orthorhombic Nb5Bi(130) (Cmmm, No. 65), outermost layer a half layer of Nb, subsurface Nb and Nb2Bi
functional: r2SCAN
γ_surf: 1.8 J/m^2

orthorhombic ScTi3N4(201) (Cmmm, No. 65), outermost layer ScTi3N4, subsurface ScTi3N4
functional: r2SCAN
γ_surf: 1.5 J/m^2

triclinic silver(II) triflate(001) (P-1, No. 2), outermost layer 2 F, subsurface F
functional: r2SCAN+rVV10
γ_surf: 0.1 J/m^2

orthorhombic Sr2ScGaTe5(010) (Cmc21, No. 36), outermost layer ScTe, subsurface Te
functional: r2SCAN+rVV10
γ_surf: 0.5 J/m^2

triclinic Pb2(HF2)(PF6)F2(10-1) (P-1, No. 2), outermost layer 2 F, subsurface F
functional: r2SCAN+rVV10
γ_surf: 0.3 J/m^2

K2MnV2O7 (P-421m), (001) surface, ending in 2 K over 2 O
functional: r2SCAN+U
γ_surf: 0.3 J/m^2

clinopyroxene CaMgGe2O6(110), outermost layer O, subsurface Mg
functional: r2SCAN
γ_surf: 0.9 J/m^2

orthorhombic TiTe5(010) (Cmcm, No. 63), outermost layer 2 Te, subsurface Te
functional: r2SCAN+rVV10
γ_surf: 0.1 J/m^2